r2SCAN molecular dynamics run on hydroxylated monoclinic HfO2(001), with 7.6 bridging OH per nm², recoil ejection of H from the surface, kick along the outward normal to the H atom, which has 1 H-O bond to the surface and is outermost, 1.06 nm² cell at 0 K, one trajectory after a recoil of 6.641 eV finished: kinetic energy of the hydrogen atom's motion normal to the surface at 1.57 fs into the trajectory = 4.94 eV, kinetic energy of the hydrogen atom's motion normal to the surface at 3.53 fs into the trajectory = 2.33 eV, kinetic energy of the hydrogen atom's motion normal to the surface at 6.69 fs into the trajectory = 0.72 eV, kinetic energy of the hydrogen atom's motion normal to the surface at 11.82 fs into the trajectory = 0.42 eV, kinetic energy of the hydrogen atom's motion normal to the surface at 17.66 fs into the trajectory = 0.39 eV
r2SCAN molecular dynamics run on initially bare Si(100), with buckled dimers (p(2×2)), then modified (added HBr: 3.4 per nm²), recoil ejection of H from the surface, kick along the outward normal to the H atom, which has 1 H-Si bond to the surface and lies 0.62 Å below the highest atom, 1.18 nm² cell at 0 K, one trajectory after a recoil of 3.719 eV finished: kinetic energy of the hydrogen atom's motion normal to the surface at 2.13 fs into the trajectory = 2.59 eV, kinetic energy of the hydrogen atom's motion normal to the surface at 4.96 fs into the trajectory = 1.14 eV, kinetic energy of the hydrogen atom's motion normal to the surface at 9.25 fs into the trajectory = 0.49 eV, kinetic energy of the hydrogen atom's motion normal to the surface at 15.35 fs into the trajectory = 0.24 eV